DFT results

## tetragonal Sn2PbCdS4 in P4/mmm
DFT-LDA results
density of electronic states g(E) within roughly 0.4 eV on either side of the Fermi level: 0.154 states/eV per atom

## orthorhombic CdHg3Se4 in Pmn21, P_Se (site 1 of 3), 1 in 16
rSCAN results
remark: doubtful: it includes the strain energy of another functional's geometry
substitutional energy: 1.6 eV

## Sn2O3, Bi substituting for Sn (6-fold site) in a sheet, 1 in 12
rev-vdW-DF2 results
M_tot per cell: 1 Bohr magnetons
largest local spin magnetic moment μ_spin: 0.196 Bohr magnetons

## triclinic InSb5Te9 in P1, Sb_i^{0}, 30-atom cell, from the pure elements
rVV10 results
formation energy E_f: 1.8 eV